| Crystal | Symmetry | System | Functional | Remark | Substitution energy [eV] |
|---|---|---|---|---|---|
| UCrC2 | Pnma | Si(C) (6-fold site), 1 in 16 | DFT (r2SCAN) | - | 2.34 |
| Ba5Au2O8 | I4/mmm | Zn(Au), 1 in 4 | DFT (r2SCAN) | - | -0.65 |
| Zn2SeTe | Pmm2 | P substituting for Se (site 2 of 2), 1 in 6 | DFT (r2SCAN) | - | 1.83 |
| Cd8S3Se5 | P3m1 | Sb(Se) (site 2 of 5), 1 in 15 | OFR2 | doubtful: it includes the strain energy of another functional's geometry | 2.31 |
| Hg2STe | I-42d | Se(S), 1 in 8 | DFT (PBEsol) | - | -0.04 |
| CdZn3S2Te2 | Cm | Ga(Zn) (site 6 of 6), 1 in 12 | DFT (r2SCAN) | - | 1.12 |
| V5S8 | C2/m | Hf(V) (site 1 of 3), 1 in 10 | DFT (PBEsol) | - | -1.16 |
| Ca4MgAg3 | P4/mmm | Au(Ag) (site 2 of 3), 1 in 12 | r2SCAN+D3(BJ) | - | -1.05 |
| CaLaPt4 | F-43m | Au(Pt), 1 in 16 | hybrid DFT (HSE06) | - | 0.67 |
| Ca2NiZn7 | C222 | Au substituting for Zn (site 2 of 5), 1 in 21 | DFT (PBEsol) | doubtful | -0.50 |
| MgCd5ZnTe7 | R3m | Se(Te) (site 5 of 7), 1 in 21 | DFT (r2SCAN) | - | -0.45 |
| Sc2ZrNi4Si4 | Immm | Pb substituting for Si (6-fold site), 1 in 16 | r2SCAN+rVV10 | - | 2.67 |
| Ni5Cu3In4 | P3m1 | Au(Cu) (next to 5 In and 9 Ni), 1 in 9 | hybrid DFT (HSE06) | - | 0.16 |
| SrCu2SnSb2 | P-3m1 | P(Sb), 1 in 8 | DFT (PBEsol) | - | -0.28 |
| Pt2PdAl | P4/mbm | Ga(Al), 1 in 8 | SevenNet-0 (machine-learned potential) | doubtful: it relaxed to a cell whose proportions differ from the given one's by over 8% | 0.85 |
| MgZrPtAg | F-43m | Hf(Zr), 1 in 8 | PET-OMat-S (machine-learned potential) | - | 0.06 |
| B2 VRu | Pm-3m | Pb substituting for V, 1 in 16 | hybrid DFT (HSE06) | - | 1.21 |
| V2CrB6 | P6/mmm | Ta substituting for V, 1 in 12 | DFT (r2SCAN) | - | 0.41 |
| Nb6RuAu | Pm-3 | Li substituting for Au, 1 in 4 | DFT (PBEsol) | - | 1.97 |
| CuAlTe2 | I-42d | Mn substituting for Cu, 1 in 8 | DFT (PBEsol) | - | 1.33 |
| A15 Mo3Sn | - | Y(Sn), 1 in 8 | DFT (PBEsol) | - | 2.10 |
| Mn4CrSe8 | R-3m | Co(Mn) (site 1 of 2), 1 in 8 | DFT (r2SCAN) | - | 1.64 |
| Hf3CSb | Cmcm | Cl substituting for C, 1 in 6 | DFT (PBEsol) | - | 1.34 |
| Ta4CN3 | P-6m2 | As substituting for N (site 1 of 2), 1 in 12 | DFT (PBEsol) | - | 5.01 |
| Pt5Se9Te | P1 | Bi(Pt) (site 5 of 5), 1 in 10 | PET-OMat-S (machine-learned potential) | doubtful: it includes the strain energy of another functional's geometry | 1.49 |
| Fe6BGe2 | P-62m | Pb(Ge), 1 in 6 | hybrid DFT (HSE06) | doubtful: it includes the strain energy of another functional's geometry | 1.98 |
| Ge4SSe3 | P2_1 | I(Se) (site 1 of 3), 1 in 12 | hybrid DFT (HSE06) | doubtful: it includes the strain energy of another functional's geometry | 1.42 |
| YScN2 | C2 | P(N) (site 1 of 3), 1 in 24 | DFT (PBEsol) | - | 2.50 |
| Sc4InGaN2 | P-6m2 | S(N), 1 in 8 | r2SCAN+SOC | - | 0.71 |
| NbOBr2 | - | In substituting for Nb in a sheet, 1 in 8 | hybrid DFT (HSE06) | - | 2.97 |
| Hf3TiTe8 | - | Bi(Te) (next to 3 Hf) in a sheet, 1 in 24 | DFT (r2SCAN) | - | 1.91 |
| ZrS2 | P6_3mc | Sb(Zr), 1 in 8 | r2SCAN+D3(BJ) | - | 5.13 |